DFT results

[GGA-PBEsol] TlYMg (space group #189), (10-10)-oriented surface, 12.9 Å slab: E_vac − EF = 3.44 eV
[GGA-PBEsol] AlAu4 (space group #198), (001)-oriented surface, 13.8 Å slab: E_vac − EF = 4.85 eV
[optB88-vdW] In2ZnAg4 (space group #12), (100)-oriented surface, 17.4 Å slab (remark: doubtful): E_vac − EF = 4.21 eV
[GGA-PBEsol] SnSc3O (space group #127), (100)-oriented surface, 12.3 Å slab: E_vac − EF = 2.76 eV